Relaxed structures from a DFT study of these cases:
- interstitial He in Ni2Al3 (P-3m1)
- a neutral Al vacancy in Ni2Al3 (P-3m1); the lowest of the inequivalent Al sites
- He trapped at a vacancy of Al in Ni2Al3 (P-3m1); the lowest of the inequivalent Al sites
- a neutral Ni vacancy in Ni2Al3 (P-3m1)
- He trapped at a vacancy of Ni in Ni2Al3 (P-3m1); He next to 8 Al and 5 Ni
- He migration by the interstitial mechanism in Ni2Al3 (P-3m1)

They can include metastable forms, forms that only their symmetry keeps from distorting, and reference structures, such as a clean host or a free molecule. Many lattices were held, and may come from another functional. Learned potentials proposed many of the starting structures, and made any amorphous part.

A supercell (54 Al, 1 He and 36 Ni atoms), relaxed in r2SCAN:
91
Lattice="-6.0015 3.465 -9.7319 -6.0015 -3.465 9.7319 0 6.93 9.7319" pbc="T T T"
Al -6.003 3.467 -4.862
Ni -4.002 2.309 -4.151
Ni -8 2.311 -4.148
Ni -6.002 5.777 -4.149
Al -1.998 1.145 -3.152
Al -9.999 1.154 -3.152
Al -6.002 1.154 -3.152
Al -8 4.624 -3.154
Al -4.009 4.626 -3.152
Al -6.002 8.085 -3.155
Al -8.001 2.322 -1.714
Al -3.997 2.311 -1.715
Al -6.002 5.778 -1.712
Ni -10.003 1.156 -0.714
Ni -5.998 1.157 -0.714
Ni -1.998 1.156 -0.718
Ni -8 4.624 -0.717
Ni -3.999 4.621 -0.718
Ni -6.001 8.086 -0.717
Al -5.999 3.469 -0.006
Al -4.001 6.929 -0.004
Ni -8.002 2.318 0.71
Ni -3.992 2.315 0.71
Ni -6 5.776 0.714
Al -10.046 1.177 1.709
Al -5.961 1.182 1.708
Al -1.997 1.153 1.71
Al -7.998 4.634 1.708
Al -4.002 4.621 1.709
Al -6.013 8.08 1.708
He -7.998 0.002 2.431
Al -3.986 2.317 3.157
Al -8.004 2.356 3.157
Al -5.997 5.775 3.156
Al -4.041 9.213 3.157
Ni -10.006 1.157 4.154
Ni -5.993 1.16 4.156
Ni -1.999 1.156 4.152
Ni -8 4.629 4.155
Ni -4 4.62 4.151
Ni -6.007 8.081 4.156
Al -7.999 0 4.941
Al -3.996 0.002 4.871
Al -10.003 3.467 4.87
Al -5.998 3.467 4.869
Al -1.999 3.466 4.875
Al -8 6.93 4.869
Al -4 6.927 4.872
Ni -5.997 -1.155 5.58
Ni -8 2.313 5.579
Ni -3.997 2.312 5.582
Ni -10 5.775 5.583
Ni -5.999 5.775 5.583
Ni -1.999 5.773 5.582
Al -5.99 1.162 6.58
Al -7.999 4.622 6.58
Al -3.997 4.619 6.578
Al -6 -1.153 8.017
Al -8.001 2.309 8.017
Al -3.996 2.312 8.02
Al -10.009 5.77 8.017
Al -5.99 5.771 8.018
Al -1.999 5.773 8.02
Ni -5.999 1.155 9.014
Ni -8 4.618 9.017
Ni -3.996 4.62 9.015
Al -8 0 9.728
Al -4 0.003 9.728
Al -5.997 3.463 9.727
Al -1.998 3.466 9.722
Al -8.001 6.93 9.659
Al -3.996 6.93 9.729
Al -0.002 6.93 9.725
Ni -6.006 -1.151 10.442
Ni -8 2.302 10.442
Ni -3.999 2.311 10.446
Ni -10.007 5.773 10.444
Ni -5.992 5.771 10.442
Ni -1.998 5.776 10.446
Al -5.997 1.157 11.442
Al -7.998 4.572 11.44
Al -3.986 4.613 11.44
Al -6.011 -1.147 12.89
Al -8.002 2.295 12.888
Al -4 2.308 12.887
Al -5.96 5.753 12.889
Al -1.999 5.779 12.888
Ni -6 1.156 13.883
Ni -8.001 4.612 13.886
Ni -3.992 4.617 13.887
Al -5.999 3.463 14.601

A supercell (53 Al, 1 He and 36 Ni atoms), relaxed in r2SCAN:
90
Lattice="-6.0015 3.465 -9.7319 -6.0015 -3.465 9.7319 0 6.93 9.7319" pbc="T T T"
Al -6.039 3.448 -4.905
Ni -8.025 2.284 -4.162
Ni -4.103 2.33 -4.185
Ni -6.024 5.751 -4.163
Al -10.02 1.127 -3.168
Al -8.025 4.596 -3.166
Al -4.023 4.602 -3.171
Al -6.02 8.057 -3.169
He -2.081 1.157 -2.769
Al -8.024 2.287 -1.719
Al -4.105 2.333 -1.735
Al -6.025 5.749 -1.72
Ni -10.012 1.13 -0.72
Ni -6.037 1.13 -0.723
Ni -8.025 4.596 -0.723
Ni -4.03 4.606 -0.722
Ni -6.018 8.051 -0.722
Ni -2.022 1.133 -0.581
Al -6.032 3.445 0.013
Al -2.023 3.452 -0.02
Al -4.022 6.907 -0.003
Ni -8.025 2.286 0.709
Ni -4.018 2.283 0.685
Ni -6.027 5.751 0.709
Al -10.027 1.126 1.7
Al -6.023 1.124 1.7
Al -2.023 1.131 1.74
Al -8.026 4.596 1.708
Al -4.018 4.598 1.7
Al -6.022 8.064 1.7
Al -8.025 2.275 3.146
Al -4.033 2.291 3.141
Al -6.017 5.755 3.146
Ni -10.019 1.134 4.132
Ni -6.03 1.133 4.134
Ni -2.025 1.132 4.143
Ni -8.025 4.593 4.14
Ni -4.03 4.599 4.133
Ni -6.026 8.053 4.131
Al -4.013 -0.018 4.831
Al -10.024 3.441 4.847
Al -6.025 3.44 4.848
Al -2.023 3.429 4.831
Al -8.025 6.903 4.846
Al -8.026 -0.068 4.938
Al -3.989 6.927 4.937
Ni -5.954 -1.138 5.553
Ni -8.024 2.281 5.568
Ni -4.024 2.286 5.569
Ni -2.024 5.671 5.55
Ni -10.028 5.751 5.569
Ni -6.023 5.751 5.567
Al -6.025 1.134 6.564
Al -8.026 4.595 6.562
Al -4.027 4.595 6.563
Al -6.03 8.055 6.561
Al -5.962 -1.147 7.996
Al -8.024 2.293 8.009
Al -4.024 2.286 8.012
Al -10.019 5.747 8.009
Al -6.032 5.746 8.008
Al -2.02 5.68 7.994
Ni -6.018 1.141 9.01
Ni -8.025 4.595 9.008
Ni -4.03 4.588 9.009
Al -4.018 -0.021 9.738
Al -6.025 3.442 9.729
Al -2.024 3.435 9.738
Al -8.025 6.902 9.729
Al -4.033 6.902 9.712
Al -0.014 6.902 9.711
Ni -6.029 -1.181 10.42
Ni -8.025 2.288 10.436
Ni -4.021 2.286 10.441
Ni -10.025 5.75 10.436
Ni -6.025 5.751 10.435
Ni -2.024 5.758 10.418
Al -6.028 1.133 11.432
Al -8.025 4.596 11.439
Al -4.028 4.599 11.432
Al -6.016 -1.173 12.873
Al -8.024 2.302 12.882
Al -4.033 2.291 12.88
Al -10.011 5.742 12.88
Al -6.038 5.741 12.882
Al -2.025 5.74 12.873
Ni -6.018 1.135 13.866
Ni -8.024 4.595 13.881
Ni -4.024 4.588 13.866
Al -6.062 3.463 14.679

A supercell (53 Al, 1 He and 36 Ni atoms), relaxed in r2SCAN:
90
Lattice="-6.0015 3.465 -9.7319 -6.0015 -3.465 9.7319 0 6.93 9.7319" pbc="T T T"
He -6.002 3.463 -7.627
Al -6.001 3.466 -4.841
Ni -8.004 2.309 -4.148
Ni -3.998 2.309 -4.149
Ni -6.002 5.779 -4.149
Al -10.009 1.151 -3.149
Al -6 1.156 -3.149
Al -1.993 1.151 -3.149
Al -8.001 4.619 -3.149
Al -4.001 4.62 -3.149
Al -6 8.093 -3.149
Al -8.023 2.297 -1.703
Al -3.979 2.298 -1.702
Al -6.002 5.8 -1.702
Ni -10.038 1.134 -0.704
Ni -1.965 1.135 -0.703
Ni -6.001 1.154 -0.716
Ni -8.002 4.621 -0.716
Ni -4 4.621 -0.716
Ni -6 8.127 -0.703
Al -6.001 3.465 -0.023
Ni -7.982 2.321 0.719
Ni -4.019 2.321 0.719
Ni -6.001 5.753 0.719
Al -6 1.149 1.71
Al -9.96 1.183 1.702
Al -2.045 1.18 1.703
Al -8.007 4.622 1.71
Al -3.995 4.624 1.71
Al -6 8.036 1.703
Al -7.985 2.318 3.162
Al -4.016 2.321 3.162
Al -6.002 5.757 3.162
Ni -10.002 1.155 4.151
Ni -6 1.156 4.156
Ni -2.001 1.156 4.152
Ni -8.001 4.619 4.157
Ni -4.001 4.619 4.157
Ni -6.002 8.086 4.151
Al -8 0.001 4.871
Al -4.002 0.001 4.871
Al -10.001 3.466 4.87
Al -6.001 3.465 4.89
Al -2.001 3.467 4.872
Al -8.001 6.928 4.871
Al -4.001 6.928 4.87
Ni -6.001 -1.158 5.582
Ni -8.002 2.31 5.582
Ni -3.999 2.309 5.582
Ni -10.005 5.777 5.582
Ni -6.001 5.775 5.583
Ni -1.997 5.778 5.583
Al -6 1.143 6.582
Al -8.012 4.626 6.582
Al -3.99 4.627 6.583
Al -6.001 -1.191 8.038
Al -8.002 2.31 8.019
Al -3.999 2.31 8.019
Al -10.033 5.794 8.039
Al -6.001 5.775 8.02
Al -1.968 5.794 8.039
Ni -6.001 1.167 9.008
Ni -7.991 4.614 9.008
Ni -4.01 4.614 9.008
Al -7.998 -0.007 9.723
Al -4.004 -0.007 9.721
Al -10.007 3.473 9.723
Al -6 3.465 9.735
Al -1.994 3.474 9.725
Al -8.011 6.931 9.725
Al -3.992 6.931 9.721
Ni -6.002 -1.143 10.448
Ni -8.003 2.31 10.445
Ni -3.999 2.31 10.445
Ni -9.991 5.77 10.448
Ni -6.001 5.776 10.445
Ni -2.01 5.77 10.448
Al -6 1.153 11.434
Al -8.003 4.62 11.435
Al -3.999 4.622 11.434
Al -6.003 -1.124 12.889
Al -8.002 2.308 12.886
Al -3.998 2.309 12.886
Al -9.975 5.76 12.889
Al -6.001 5.776 12.886
Al -2.027 5.759 12.889
Ni -6.001 1.161 13.89
Ni -7.997 4.617 13.889
Ni -4.004 4.617 13.889
Al -6.001 3.465 14.59

A supercell (54 Al, 1 He and 35 Ni atoms), relaxed in r2SCAN:
90
Lattice="-6.0015 3.465 -9.7319 -6.0015 -3.465 9.7319 0 6.93 9.7319" pbc="T T T"
Al -5.956 3.435 -4.895
Ni -7.993 2.32 -4.158
Ni -5.992 5.746 -4.15
Al -6.122 1.141 -3.152
Al -10.004 1.152 -3.161
Al -7.999 4.621 -3.157
Al -4.002 4.68 -3.152
Al -5.994 8.078 -3.162
Al -8.035 2.332 -1.701
Al -4.002 2.375 -1.681
Al -6.016 5.784 -1.704
Ni -10.004 1.158 -0.712
Ni -5.997 1.171 -0.731
Ni -2.007 1.171 -0.731
Ni -8.004 4.623 -0.713
Ni -4.002 4.628 -0.715
Ni -6 8.084 -0.709
Al -8.004 0.003 -0.002
Al -10.004 3.466 0.017
Al -6.007 3.472 0.018
Al -1.997 3.472 0.018
Al -8.004 6.931 0.01
Al -4.002 6.936 0.004
Al -4.002 0.003 0.062
Ni -8.002 2.308 0.716
Ni -4.002 2.315 0.729
Ni -6.001 5.78 0.718
Al -10.004 1.139 1.718
Al -6.01 1.16 1.711
Al -1.994 1.16 1.711
Al -8.01 4.617 1.709
Al -4.002 4.625 1.716
Al -5.984 8.095 1.722
Al -6.022 5.755 3.146
Al -10.004 -1.14 3.229
Al -8 2.312 3.153
Al -4.002 2.306 3.156
Ni -8.003 4.614 4.149
Ni -10.003 1.177 4.151
Ni -6.006 1.153 4.153
Ni -1.999 1.153 4.153
Ni -4.002 4.609 4.154
Ni -6.02 8.071 4.158
Al -4.002 6.947 4.711
Al -8.05 -0.03 4.837
Al -8.022 6.921 4.848
Al -4.002 -0.001 4.869
Al -10.003 3.475 4.856
Al -6.01 3.462 4.873
Al -1.993 3.461 4.873
Ni -6.012 -1.145 5.574
Ni -8.013 2.282 5.582
Ni -4.002 2.303 5.577
Ni -10.003 5.772 5.579
Ni -6 5.789 5.571
Ni -2.004 5.789 5.571
Al -7.884 -2.324 6.58
Al -6.008 1.156 6.574
Al -8.011 4.613 6.57
Al -4.002 4.576 6.57
He -4.003 6.99 7.189
Al -5.971 -1.133 8.031
Al -7.989 2.319 8.028
Al -4.002 2.3 8.024
Al -6.036 5.74 8.025
Al -1.967 5.74 8.025
Al -10.004 5.777 8.024
Ni -6.002 1.157 9.02
Ni -8.006 4.619 9.023
Ni -4.002 4.623 9.015
Al -6.002 -3.462 9.73
Al -6.002 3.466 9.743
Ni -6.004 -1.157 10.448
Ni -8.004 2.314 10.45
Ni -6.007 5.779 10.445
Ni -1.997 5.78 10.445
Ni -4.002 2.311 10.45
Ni -10.004 5.779 10.455
Al -5.995 1.152 11.441
Al -4.002 4.614 11.442
Al -8.023 4.63 11.454
Al -6.005 -1.154 12.885
Al -7.983 2.29 12.878
Al -4.001 2.307 12.884
Al -5.999 5.779 12.881
Al -2.005 5.779 12.881
Ni -6.001 1.148 13.88
Ni -7.985 4.606 13.89
Ni -4.002 4.625 13.877
Al -5.983 3.455 14.581
